Simulation summary

ordered BiI1.5Cl1.5 (Fdd2, #43) | DFT (LDA) | crystallographic density Dx: 5.30 g/cm^3
Ni2HgCs2S4 (Fmmm, #69) | DFT (r2SCAN) | crystallographic density Dx: 4.81 g/cm^3 | energy relative to the most stable decomposition products: 140 meV per atom | cohesive energy: 3.25 eV atom⁻¹